{"compound": "CaCoAuSi2", "space_group": "No. 119", "method": "DFT-PBEsol", "unit cell dimension a [angstrom]": 4.045, "c lattice constant [angstrom]": 10.05, "mass per unit volume [g/cm3]": 7.111, "nearest-neighbor distance averaged over all atoms [angstrom]": 2.539, "avg. distance from Si to its 5 NNs [angstrom]": 2.409}